DFT (PBEsol) gives the (001) surface plane of cubic CaTiF<sub>6</sub> (space group Fm-3m) (16.5 Å thick film) a surface formation energy of 0.27 J/m².
DFT (PBEsol) gives the (001) surface of Zr2Sn (space group Pnma) (18.2 Å film) a surface formation energy of 1.87 J/m².
PET-MAD-S 1.6 (machine-learned potential) gives the (100) surface plane of orthorhombic TiPt<sub>5</sub> (space group Cmmm) (7.7 Å thick film) a surface formation energy of 2.35 J/m².
DFT (LDA) gives the (100) surface plane of tetragonal Y<sub>4</sub>CS<sub>3</sub> (space group I4/mmm) (13.4 Å thick film) (remark: doubtful: it includes the strain energy of another functional's geometry) a surface formation energy of 0.92 J/m².